First-principles data

With DFT-PBEsol, we obtain for CsCuCl2 (cesium copper chloride) in Cmcm an electron effective mass m* of 0.34 m_0.
Calculations on LiPtCd2 intermetallic in Fm-3m (using the LiPtIn2 cell parameters) with DFT (r2SCAN) yield a calculated electronic band gap of 0.00 eV.
Calculations on TiMoCo intermetallic in Ima2 (+2.4% equibiaxial strain in (100)) with DFT-PBEsol yield a distance from molybdenum to the furthest atom in its first coordination sphere of 3.201 angstrom and a perpendicular strain ε⊥ along the (100) normal of -2.028 %.
Calculations on CsNSe in Amm2 with DFT (r2SCAN) yield a heat of formation of 0.20 eV/atom.
With DFT-PBEsol, we obtain for TiMoAlC (titanium molybdenum aluminum carbide) in P-3m1 (+1% equibiaxial strain in (0001)) a perpendicular strain ε⊥ along the (0001) normal of -0.668 %.
With MACE-MPA-0 (machine-learned potential), we obtain for LaYRu4As4 (lanthanum yttrium ruthenium arsenide) in C2/m a lowest zone-centre optic mode frequency (negative when imaginary) of 51.22 cm⁻¹.
Calculations on Mg5ZnP2BiAs in Amm2 with hybrid DFT (HSE06) yield a calculated electronic band gap of 0.56 eV.
With DFT (LDA), we obtain for Hf3TiO8 in P-4m2 a calculated lowest direct band-gap energy E_dir of 2.336 eV.